Computed values

| compound | case | functional | calculated thin-slab band gap including surface states before the reaction [eV] | calculated thin-slab Eg including surface states after reaction and desorption of any gaseous byproduct [eV] |
|---|---|---|---|---|
| low-cristobalite SiO2(101) carrying 4.9 single (Q³) SiOH groups per 100 Å² | reaction O-H* + La(iPrCp)3 → O-La(iPrCp)2* + iPrCpH (first ligand exchange), lateral cell size 1.63 nm² | r2SCAN+rVV10 | 6.71 | 3.67 |